Simulation summary

formula  system  functional  remark  initial-state Zn 2p BE shift vs. the perfect crystal (avg. of 2 atoms, 3.1 Å from defect center) [eV]  initial-state Zn 2p BE shift vs. the perfect crystal (avg. of 10 atoms, 3.2 Å from defect center) [eV]
wurtzite ZnO  vacant zinc site, in the q = -2 charge state  r2SCAN meta-GGA  such values missed their lab check, which had only other elements  -0.96  -0.97